First-principles data

We ran r²SCAN+U on triclinic Cu3O8Ta2 (space group P-1, triclinic) and found that its magnetic moment per atom is 0.00 μ_B/atom.